With r2SCAN, we obtain for Nb2CoIrSn2 intermetallic (Pm) an electron mass (at 5° from c) of 0.32 m_e and an electron mass (across that direction) of 0.30 m_e.
Calculations on TaPbSbO6 (P-31c) with r2SCAN yield an electron mass (in the ab plane) of 0.42 m_e and an electron mass (along c) of 1.1 m_e.
With r²SCAN+rVV10, we obtain for C10H14O2 (Cc) an electron mass (along c) of 4.6 m_e.
With r2SCAN, we obtain for strontium yttrium fluoride (SrYF5) (C2/c) an electron mass (at 2° from the normal to the bc plane) of 1.0 m_e, an electron mass (along b) of 1.1 m_e and an electron mass (at 2° from c) of 2.1 m_e.
With r2SCAN, we obtain for calcium tantalum nitride (Ca2TaN3) (Cmce) an electron mass (along a) of 0.29 m_e, an electron mass (along c) of 0.58 m_e and an electron mass (along b) of 1.3 m_e.
With r2SCAN, we obtain for rubidium manganese plutonium oxide (RbMnPuO6) (P312) an electron mass (in the ab plane) of 5.0 m_e.
Calculations on TiInPSe5 (C2/m) with r²SCAN+rVV10 yield an electron mass (along b) of 0.50 m_e, an electron mass (at 6° from a) of 10 m_e and an electron mass (at 6° from the normal to the ab plane) of 25 m_e.
Calculations on sodium copper hafnium selenide (NaCuHf2Se5) (Cmcm) with r2SCAN yield an electron mass (along a) of 0.24 m_e, an electron mass (along c) of 3.6 m_e and an electron mass (along b) of 20 m_e.